First-principles data

Calculations on trigonal F6 Li1 Na2 in No. 150 with SevenNet-0 (machine-learned potential) yield a mean atomic volume of 12.3 Å^3/atom.

Calculations on monoclinic Pt2 S8 Sn1 W1 in No. 12 with DFT (r2SCAN) yield a mean atomic volume of 21.7 Å^3/atom.

With PBEsol+DMFT, we obtain for FePbTeO6 in P-31c a maximum long-time d-shell magnetic moment in the paramagnetic phase of 2.212 μB and a largest instantaneous d-shell magnetic moment of 2.480 μB.

Calculations on Cd2HgS2Se in Imm2 with vdW-DF yield a wavenumber of the lowest-lying optical phonon at the Brillouin zone centre (negative if imaginary) of 23.91 cm⁻¹.

Calculations on orthorhombic ordered Fe2Si1.5Ge1.5 in No. 21 ([001] axis strained by +1.5%, remaining dimensions unchanged) with DFT (PBEsol) yield a total energy per atom referenced to zero strain of 2.428 meV/atom and a uniaxial stress (tension positive) of 4.211 GPa.

Calculations on MgCdO2 in P4/mmm with DFT (PBEsol) yield a formation energy from the elements of -1.81 eV per atom.

Calculations on rhombohedral C2 F6 S2 Se6 Zn1 in No. 148 (at p = 8 GPa) with r2SCAN-L yield a density of states within about 0.4 eV of the Fermi energy of 0.119 states/eV per atom.

Calculations on monoclinic Mo4 Ti1 in No. 12 with DFT (r2SCAN) yield a density of states within about 0.2 eV of the Fermi energy of 0.594 states/eV per atom.

Calculations on trigonal ordered CdS0.5Se0.25Te0.25 in No. 156 ([0001] axis strained by -3%, remaining dimensions unchanged) with PBE0 yield a calculated bandgap of 1.50 eV.

With HSE06+D3(BJ), we obtain for tetragonal Se2 Zr3 in No. 139 a calculated bandgap of 0.00 eV.

Calculations on tetragonal Ag8 Co1 in No. 139 with BEEF-vdW yield a mean atomic volume of 17.9 Å^3/atom.

With hybrid DFT (HSE06), we obtain for triclinic Mg3 S5 Se1 Zn3 in No. 1 a calculated bandgap of 3.71 eV.

Calculations on orthorhombic ordered PbMg3Se2Te1.5S0.5 in No. 42 (-2% isotropic strain within the (001) plane) with PBEsol+D3(BJ) yield an average electron effective mass of 0.38 m₀.

Calculations on In3S4 in C2/m with vdW-DF2 yield a calculated bandgap of 0.00 eV.

With DFT (PBEsol), we obtain for rhombohedral Ag2 Al1 Li1 Sc4 in No. 166 a density of states within about 0.2 eV of the Fermi energy of 1.080 states/eV per atom, a polycrystalline shear modulus in the Voigt-Reuss-Hill approximation of 32.31 GPa, a modulus of elasticity (Hill average) of 84.53 GPa, a c11 of 131.7 GPa, a c12 of 52.57 GPa and a c13 of 38.42 GPa.

Calculations on monoclinic H2 O3 V1 in No. 15 ((001)-layered antiferromagnetic order) with r2SCAN+D3(BJ) (remark: doubtful) yield a calculated smallest valence-to-conduction band gap at the same k-point of 1.249 eV.